According to optB88-vdW//r²SCAN+rVV10, the reaction [C6H17N2Si]* + HfCp2Me2 → Me* + [C6H17N2Si]Hf(C5H5)2Me* (HfCp2Me2 = bis(cyclopentadienyl)dimethylhafnium) at a full inhibitor layer of bis(dimethylamino)dimethylsilane (bound by SiMe2(NMe2)2 → SiC6H17N2* + ½ H2; 1.9 per nm²), less one molecule per cell, on clean (0001) surface of ruthenium (surface cell area 1.57 nm²) (remark: not checked against measurements; from a constrained structure, not a true saddle) has a transition-state energy relative to the separated reactants of 0.52 eV and an activation barrier from the adsorbed state of 1.74 eV.
At the rev-vdW-DF2//r²SCAN+rVV10 level, the reaction Ta(NtBu)(NMe2)3 → C10H26N4Ta* + H* (by C-H scission; Ta(NtBu)(NMe2)3 = (tert-butylimido)tris(dimethylamido)tantalum) at a full inhibitor layer of butanethiol (bound by BuSH → C4H9S* + ½ H2; 6.1 per nm²) on clean (111) surface of copper (surface cell area 1.48 nm²) (remark: not checked against measurements; a surface atom is drawn up, over an unknown barrier; from a constrained structure, not a true saddle) shows a transition-state energy relative to the separated reactants of 3.52 eV, an activation barrier from the adsorbed state of 4.04 eV and an inhibitor-induced shift in transition-state energy (inhibited minus uninhibited surface, each at its best site) of 3.96 eV.
At the rev-vdW-DF2//r²SCAN+rVV10 level, the reaction Mo(cht)(CO)3 → Mo(cht)(CO)2* + CO* (Mo(cht)(CO)3 = tricarbonyl(cycloheptatriene)molybdenum) at a full inhibitor layer of ethanol (bound by EtOH → C2H5O* + ½ H2; 6.7 per nm²), less one molecule per cell, on bare W(110) (1.48 nm² cell) (remark: not checked against measurements; a higher saddle may lie on the way; a spectator ligand has slipped on or left its metal; from a constrained structure, not a true saddle; the reference layer relaxed to a lower form) shows a transition-state energy relative to the separated reactants of 2.15 eV, an activation barrier from the adsorbed state of 2.48 eV and an inhibitor-induced shift in transition-state energy (inhibited minus uninhibited surface, each at its best site) of 7.37 eV.
According to optB88-vdW//r²SCAN+rVV10, the reaction [C8H11O2Si]* + HfCp(NMe2)3 → NMe2* + [C8H11O2Si]Hf(C5H5)(NMe2)2* (HfCp(NMe2)3 = (cyclopentadienyl)tris(dimethylamido)hafnium) at a full inhibitor layer of trimethoxy(phenyl)silane (bound by SiPh(OMe)3 + H* → SiC8H11O2* + CH4O; 2.5 per nm²) on amorphous HfO₂ with 6.7 OH per 100 Å² of surface (surface cell area 1.19 nm²) (remark: not checked against measurements; from a constrained structure, not a true saddle; one patch of a glass that a learned potential made) has a transition-state energy relative to the separated reactants of 3.05 eV and an activation barrier from the adsorbed state of 4.12 eV.
According to optB88-vdW//r²SCAN+rVV10, the reaction Ru(EtCp)2 → C14H17Ru* + H* (by C-H scission, on the surface's metal atoms; Ru(EtCp)2 = bis(ethylcyclopentadienyl)ruthenium) at a full inhibitor layer of (dimethylamino)dimethyl(octyl)silane (bound by SiMe2(nOct)(NMe2) → SiC12H28N* + ½ H2; 1.1 per nm²) on clean (100)-oriented TiN surface (surface cell area 1.78 nm²) (remark: not checked against measurements) has a transition-state energy relative to the separated reactants of 1.00 eV, an inhibitor-induced shift in transition-state energy (inhibited minus uninhibited surface, each at its best site) of 0.79 eV and a reaction energy to the adsorbed products, relative to the separated reactants of 0.77 eV.
According to r²SCAN+rVV10, the reaction O-[C5H10F3Si]* + MoO2Cl2 → O-MoOCl2(O[C5H10F3Si])* at a full inhibitor layer of (dimethylamino)dimethyl(3,3,3-trifluoropropyl)silane (bound by SiMe2(C2H4CF3)(NMe2) + H* → SiC5H10F3* + C2H7N; 2.1 per nm²), less one molecule per cell, on amorphous SiO₂ with 4.1 OH per 100 Å² of surface (surface cell area 1.45 nm²) (remark: not checked against measurements; one patch of a glass that a learned potential made; the slab has a lower form) has a transition-state energy relative to the separated reactants of 0.87 eV, an activation barrier from the adsorbed state of 1.65 eV and a reaction energy to the adsorbed products, relative to the separated reactants of -0.60 eV.
At the r²SCAN+rVV10 level, the reaction [C8H11O2Si]* + Mo(CO)6 → [C8H11O2Si]Mo(CO)5* + CO at a full inhibitor layer of trimethoxy(phenyl)silane (bound by SiPh(OMe)3 + H* → SiC8H11O2* + CH4O; 1.8 per nm²) on amorphous Al2O3 with 7.2 OH per nm² (1.11 nm² cell) (remark: not checked against measurements; one patch of a glass that a learned potential made; the slab has a lower form) shows a transition-state energy relative to the separated reactants of 0.70 eV, an activation barrier from the adsorbed state of 1.31 eV, a reaction energy to the adsorbed products, relative to the separated reactants of 0.23 eV and an overall reaction energy, separated reactants to separated products of 0.32 eV.
At the r²SCAN+rVV10 level, the reaction Ru(tmm)(CO)3 → C7H5O3Ru* + H* (by C-H scission, and then H2O leaves to the gas; Ru(tmm)(CO)3 = tricarbonyl(trimethylenemethane)ruthenium) at a full inhibitor layer of (dimethylamino)trimethylsilane (bound by SiMe3(NMe2) + H* → SiC3H9* + C2H7N; 2.8 per nm²) on w-CoO(0001) with a bridging OH density of 5.7 × 10¹⁴ cm⁻² (Co native oxide model) (surface cell area 1.40 nm²) (remark: not checked against measurements; an unconfirmed saddle) shows a transition-state energy relative to the separated reactants of 2.57 eV, an activation barrier from the adsorbed state of 2.95 eV and an inhibitor-induced shift in transition-state energy (inhibited minus uninhibited surface, each at its best site) of 2.34 eV.